Simulation summary

Calculations on Fe₂IrZn (P4/mmm) with DFT (LDA) (remark: doubtful: it includes the strain energy of another functional's geometry) yield a ΔEf of 0.01 eV atom⁻¹.
Calculations on CsBaSrO₆I (R3) with SevenNet-0 (machine-learned potential) yield a ΔEf of -1.72 eV atom⁻¹.